r2SCAN predicts that a (001)-oriented surface of tetragonal WSi2 (space group I4/mmm) (7.9 Å film) (remark: doubtful: it includes the strain energy of another functional's geometry) has a surface energy σ of 2.56 J m⁻².
MACE-MPA-0 (machine-learned potential) predicts that a (110)-oriented surface of TlPbI3 (space group Cmcm) (4.4 Å film) has a surface energy σ of 0.16 J m⁻².
PET-MAD-S 1.6 (machine-learned potential) gives the (001) surface of PdSb2 (space group Pa-3) (12.9 Å film) a surface energy σ of 0.67 J m⁻².
r2SCAN predicts that a (001)-oriented surface of BaTeO3 (space group P21/m) (13.5 Å film) has a surface energy σ of 0.21 J m⁻².
MEAM (force field) gives the (001) surface of B20 AlPt (space group P213) (7.3 Å film) a surface energy σ of 1.26 J m⁻².
PET-MAD-S 1.6 (machine-learned potential) gives the (11-20) surface of AgAl (space group P-6m2) (8.8 Å film) a surface energy σ of 1.04 J m⁻².
PBE gives a (010)-oriented surface of SnGeSTe (space group Cm) (8.4 Å film) a surface energy σ of 0.21 J m⁻².
LDA gives the (11-20) surface of YSc2AlN4 (space group R3m) (8.0 Å film) (remark: doubtful: it includes the strain energy of another functional's geometry) a surface energy σ of 2.59 J m⁻².
r²SCAN+D3(BJ)-ATM gives a (100)-oriented surface of C54 TiGe2 (space group Fddd) (6.2 Å film) a surface energy σ of 1.86 J m⁻².
PET-OMat-S (machine-learned potential) predicts that a (111)-oriented surface of L12 FePd3 (4.4 Å film) has a surface energy σ of 1.42 J m⁻².
MACE-MPA-0 (machine-learned potential) predicts that a (11-20)-oriented surface of CdSnS3 (space group R-3) (6.6 Å film) has a surface energy σ of 0.20 J m⁻².
r2SCAN gives a (11-20)-oriented surface of w-BN (space group P63mc) (6.4 Å film) (remark: doubtful: it includes the strain energy of another functional's geometry) a surface energy σ of 2.42 J m⁻².
PBE predicts that a (001)-oriented surface of FeCoNi (space group P2/m) (18.2 Å film) has a surface energy σ of 2.35 J m⁻².
PET-OMAD-S (machine-learned potential) gives a (010)-oriented surface of HfZr4N5 (space group Immm) (6.8 Å film) a surface energy σ of 1.42 J m⁻².
MACE-MPA-0 (machine-learned potential) gives a (10-10)-oriented surface of MgAl (space group R-3m) (6.2 Å film) a surface energy σ of 0.73 J m⁻².
MEAM (force field) predicts that a (001)-oriented surface of fcc Al (8.1 Å film) has a surface energy σ of 0.85 J m⁻². In experiments on Al (Fm-3m), the mean surface energy is 0.98 J/m².
PBE predicts that the (11-20) surface of Ge6SiC (space group P3m1) (9.6 Å film) has a surface energy σ of 0.63 J m⁻².
RPBE gives a (110)-oriented surface of VPtSi (space group F-43m) (6.2 Å film) (remark: doubtful: it includes the strain energy of another functional's geometry) a surface energy σ of 1.65 J m⁻².
r2SCAN predicts that a (10-10)-oriented surface of C14 HfAl2 (space group P63/mmc) (4.5 Å film) has a surface energy σ of 1.84 J m⁻².
AM05 predicts that a (0001)-oriented surface of beta-Si3N4 (4.4 Å film) (remark: doubtful: it includes the strain energy of another functional's geometry) has a surface energy σ of 3.05 J m⁻². Experimentally, Si3N4 (phase not stated) has a mean surface energy of 1.8 J/m² (clean powder).
PET-OMat-S (machine-learned potential) predicts that a (11-20)-oriented surface of MgGeN2 (space group P3m1) (6.4 Å film) has a surface energy σ of 1.10 J m⁻².
MACE-MPA-0 (machine-learned potential) predicts that a (010)-oriented surface of ScNbSi2 (space group Pmc21) (5.2 Å film) has a surface energy σ of 1.79 J m⁻².
PW91 predicts that the (100) surface of CsRbSe (space group P4/nmm) (5.7 Å film) (remark: doubtful: it includes the strain energy of another functional's geometry) has a surface energy σ of 0.22 J m⁻².
PBEsol gives a (001)-oriented surface of ZrGe (space group Fm-3m) (10.8 Å film) a surface energy σ of 1.06 J m⁻².
PBE gives a (010)-oriented surface of Nb2AsP (space group Imm2) (6.9 Å film) a surface energy σ of 2.35 J m⁻².
PBEsol predicts that a (001)-oriented surface of Ru3Ga4 (space group C2/m) (4.8 Å film) has a surface energy σ of 1.62 J m⁻².
PBE predicts that a (0001)-oriented surface of hcp Ag (4.8 Å film) has a surface energy σ of 0.71 J m⁻². In the lab, Ag (Fm-3m) shows a mean surface energy of 1.14 J/m² (crystal-vapor).
PBE gives the (11-20) surface of ZrTiGe2 (space group R-3m) (5.7 Å film) a surface energy σ of 1.75 J m⁻².
RPBE predicts that a (001)-oriented surface of TaSi2 (space group I4/mmm) (8.2 Å film) has a surface energy σ of 1.76 J m⁻².
PBEsol gives a (010)-oriented surface of CrFeAs2 (space group Pmc21) (12.1 Å film) a surface energy σ of 2.01 J m⁻².
PBE predicts that a (010)-oriented surface of cotunnite-type CaH2 (3.6 Å film) has a surface energy σ of 0.54 J m⁻².
revPBE gives a (110)-oriented surface of B2 ScCu (space group Pm-3m) (18.5 Å film) (remark: doubtful: it includes the strain energy of another functional's geometry) a surface energy σ of 1.17 J m⁻².